Simulation summary

In2SeS [P-6m2, no. 187] (-1.5% (0001) biaxial strain) was studied in PET-OMat-S+D3(BJ) (machine-learned potential), where its energy relative to the unstrained cell equals 3.702 meV/atom and its mean in-plane stress, positive in tension equals -1.459 GPa. Within PBEsol+D3(BJ), BaBiS2F [P4/nmm, no. 129] is found to have a volume of 23.6 Å³/atom. ZrTaTi6Si8 [Pmm2, no. 25] was studied in PBE, where its density of states within about 0.4 eV of the Fermi level equals 0.595 states/eV per atom. Within PBEsol, Ni4SiGe3 [Pm, no. 6] (P = 6 GPa) is found to have a density of states within about 0.2 eV of the Fermi level of 0.277 states/eV per atom.